With HISS, we obtain for ordered Cd0.8Hg0.2S0.2Te0.8 [R3m, no. 160] a computed bandgap of 1.05 eV.

Measurements on TiN (Fm-3m) find a formation enthalpy of -337.86 kJ/mol (298 K). Calculations on titanium nitride [P6_3/mmc, no. 194] with r2SCAN yield a formation enthalpy of -1.86 eV atom⁻¹.